FeCrB₂O₆ (space group R32) by r²SCAN+rVV10 => crystallographic density D_x 4.29 g/cm^3, formation energy with respect to competing phases -1 meV atom⁻¹, cohesive energy 6.21 eV atom⁻¹
strontium azide (Sr(N₃)₂) (space group I4/mmm) by r²SCAN => crystallographic density D_x 2.58 g/cm^3, cohesive energy 4.55 eV atom⁻¹; vs experiment: Sr(N3)2 (Fddd): density = 2.73 g/cm³